r²SCAN run on BiIn2Sc5 [#140] finished: volume per atom = 23.8 Å³/atom